Simulation summary

| formula | space group | method | result |
|---|---|---|---|
| CTeO5 | C2/c | r2SCAN+rVV10 | cell volume per atom 13 Å³/atom |
| PdSiS3 | C2/m | rev-vdW-DF2 | ρ 3.69 g/cm3; ΔE vs. competing phases 10 meV per atom |
| NdTiTe3 | Pnma | r2SCAN+rVV10 | cell volume per atom 29 Å³/atom |
| NaSb2Si2O6N | R32 | derived from diffusion Monte Carlo on cohesion (with LDA's fixed nodes) and from the RPA on formation and cohesion (on r2SCAN's orbitals) | RPA underestimation of the cohesive energy 0.21 eV/atom |